{"formula": "LiOsF6", "sg": "#148", "case": "wavelength: 193", "xc": "HSE06 with independent particles", "HSE06 absorption coefficient at 193 nm [per μm]": 40.64, "electronic dielectric constant ε∞ (HSE06, IPA)": 2.56, "Abbe number νd calculated with HSE06 bands": 36.9}